Simulation summary

Pb4SeS3 [Pm-3m] by GGA-PBE => G_VRH 28.75 GPa, Hill-averaged Young's modulus 72.57 GPa, mixing enthalpy with respect to Fm-3m PbS and Fm-3m PbSe 10.02 meV per atom, Hill-averaged Poisson ratio 0.262, vL (polycrystal) 3.457 km s⁻¹, polycrystalline transverse sound velocity 1.963 km s⁻¹